formula & symmetry & system & theory & remark & result \\
\hline
Y4HfRh5 & P4/mmm & +1.5% uniaxial strain along [001], other dimensions held & PET-OMat-S (machine-learned potential) & - & ΔE vs. the undeformed cell 2.070 meV/atom; uniaxial tensile stress (negative in compression) 2.208 GPa \\
double perovskite strontium aluminum niobate & - & -3% biaxial strain in the (001) plane & r2SCAN meta-GGA & - & ΔE vs. the undeformed cell 25.84 meV/atom; mean biaxial stress (tension positive) -12.40 GPa \\
Ti5Al & Cmmm & +1.6% biaxial strain in the (001) plane, other dimensions held & PET-MAD-S 1.6 (machine-learned potential) & - & ΔE vs. the undeformed cell 5.832 meV/atom; mean biaxial stress (tension positive) 3.337 GPa \\
Ru4FeAl3 & P4/mmm & -0.75% uniaxial strain along [001] & PET-OMat-S (machine-learned potential) & - & ΔE vs. the undeformed cell 0.451 meV/atom; uniaxial tensile stress (negative in compression) -1.436 GPa \\
ordered Ba1.5Sr1.25Ca0.25Mg & C2/m & +1% biaxial strain in the (010) plane & DFT (PBEsol) & doubtful & ΔE vs. the undeformed cell 0.679 meV/atom \\
PtAuAg10 & Cm & +1.6% uniaxial strain along [010], other dimensions held & PET-MAD-S 1.6 (machine-learned potential) & - & ΔE vs. the undeformed cell 2.068 meV/atom; uniaxial tensile stress (negative in compression) 2.364 GPa \\
ordered Sr1.5Ca2.5NiS6 & R32 & -1.6% biaxial strain in the (11-20) plane & DFT (PBEsol) & - & ΔE vs. the undeformed cell 3.511 meV/atom; mean biaxial stress (tension positive) -1.596 GPa \\
zinc nitride & Fmmm & -3.6% uniaxial strain along [001] & r2SCAN meta-GGA & doubtful & ΔE vs. the undeformed cell 14.85 meV/atom \\
laitakarite (Bi4Se3) & - & +2% biaxial strain in the (10-10) plane, other dimensions held & GFN1-xTB (tight binding) & - & ΔE vs. the undeformed cell 10.71 meV/atom; mean biaxial stress (tension positive) 2.821 GPa \\
Y2Si2O7 & P21/m & -1% biaxial strain in the (010) plane & r2SCAN meta-GGA & - & ΔE vs. the undeformed cell 1.657 meV/atom; mean biaxial stress (tension positive) -1.818 GPa \\
ordered Sn0.4Ge0.6Se & Immm & +1.5% biaxial strain in the (001) plane & r2SCAN meta-GGA & - & ΔE vs. the undeformed cell 3.738 meV/atom; mean biaxial stress (tension positive) 1.703 GPa \\
Ag2AuSb4 & C2/m & +1% biaxial strain in the (001) plane, other dimensions held & r2SCAN meta-GGA & - & ΔE vs. the undeformed cell 2.117 meV/atom; mean biaxial stress (tension positive) 1.352 GPa \\
ordered HfMo0.5W0.5O5 & Pm & +1% biaxial strain in the (001) plane & DFT (PBEsol) & - & ΔE vs. the undeformed cell 2.709 meV/atom; mean biaxial stress (tension positive) 3.689 GPa \\
A15 Cr3Rh & - & +3% shear strain between [110] and [001] & SevenNet-0 (machine-learned potential) & - & ΔE vs. the undeformed cell 0.483 meV/atom; τ_shear 0.418 GPa \\
cubic barium zirconate & Pm-3m & -3% biaxial strain in the (110) plane, other dimensions held & SevenNet-l3i5+D3(BJ) (machine-learned potential) & - & ΔE vs. the undeformed cell 33.46 meV/atom; mean biaxial stress (tension positive) -12.64 GPa \\
Ba2LaTaO6 & P21/c & +1.2% biaxial strain in the (010) plane & r2SCAN meta-GGA & - & ΔE vs. the undeformed cell 3.004 meV/atom; mean biaxial stress (tension positive) 2.633 GPa \\
MgTiFe4 & F-43m & +0.5% uniaxial strain along [111] & DFT (PBEsol) & doubtful & ΔE vs. the undeformed cell 0.227 meV/atom; uniaxial tensile stress (negative in compression) 1.282 GPa \\
MoRuCo & Amm2 & +0.5% biaxial strain in the (001) plane & MACE-MPA-0 (machine-learned potential) & - & ΔE vs. the undeformed cell 0.929 meV/atom; mean biaxial stress (tension positive) 2.201 GPa \\
Sc2CrNi9 & P4/mmm & +0.5% uniaxial strain along [001] & PET-OMat-S (machine-learned potential) & - & ΔE vs. the undeformed cell 0.123 meV/atom; uniaxial tensile stress (negative in compression) 0.675 GPa \\
tungsten trisulfide & Pm-3m & +0.5% uniaxial strain along [111] & DFT-LDA & doubtful: the k-mesh, or the interpolation on it, may be too coarse & ΔE vs. the undeformed cell 0.126 meV/atom; uniaxial tensile stress (negative in compression) 0.332 GPa \\
LaLuV2O8 & I-4m2 & -2.4% biaxial strain in the (100) plane & MACE-MPA-0 (machine-learned potential) & - & ΔE vs. the undeformed cell 16.34 meV/atom; mean biaxial stress (tension positive) -7.962 GPa \\
silver tetracyanoborate & P-43m & +0.8% uniaxial strain along [001] & MACE-MPA-0 (machine-learned potential) & - & ΔE vs. the undeformed cell 0.033 meV/atom; uniaxial tensile stress (negative in compression) 0.057 GPa \\
TaNb6 & I4/mmm & +2.4% biaxial strain in the (001) plane & GFN1-xTB (tight binding) & - & ΔE vs. the undeformed cell 10.45 meV/atom; mean biaxial stress (tension positive) 3.478 GPa \\
LiMoPO & Pmma & -2.4% biaxial strain in the (100) plane & r2SCAN meta-GGA & - & ΔE vs. the undeformed cell 10.64 meV/atom; mean biaxial stress (tension positive) -4.863 GPa \\
La2InO2 & I4/mmm & +1.6% biaxial strain in the (001) plane & r2SCAN meta-GGA & - & ΔE vs. the undeformed cell 3.313 meV/atom; mean biaxial stress (tension positive) 0.803 GPa \\
KCdCrBr6 & P312 & +1% biaxial strain in the (0001) plane & SevenNet-l3i5 (machine-learned potential) & - & ΔE vs. the undeformed cell 0.775 meV/atom; mean biaxial stress (tension positive) 0.356 GPa \\
Hf6NiGa2 & P-62m & -1% uniaxial strain along [0001] & SOGGA & doubtful & ΔE vs. the undeformed cell 1.030 meV/atom \\
β-berlinite (aluminum phosphate) & - & -2% biaxial strain in the (0001) plane & SevenNet-0 (machine-learned potential) & - & ΔE vs. the undeformed cell 3.957 meV/atom; mean biaxial stress (tension positive) -2.189 GPa \\
PdNiIn2Bi & P3m1 & +2.25% biaxial strain in the (10-10) plane & DFT (PBEsol) & doubtful & ΔE vs. the undeformed cell 4.667 meV/atom \\
Ti4AlN3 & P63/mmc & +2.4% biaxial strain in the (0001) plane, other dimensions held & DFT (PBEsol) & - & ΔE vs. the undeformed cell 19.74 meV/atom; mean biaxial stress (tension positive) 11.52 GPa \\
Ga5Al3Se5S3 & P3m1 & +1.5% uniaxial strain along [1-100] & rev-vdW-DF2 & - & ΔE vs. the undeformed cell 1.376 meV/atom; uniaxial tensile stress (negative in compression) 1.312 GPa \\
D024 TiPt3 & P63/mmc & -2% biaxial strain in the (0001) plane & MEAM (force field) & - & ΔE vs. the undeformed cell 16.41 meV/atom; mean biaxial stress (tension positive) -8.945 GPa \\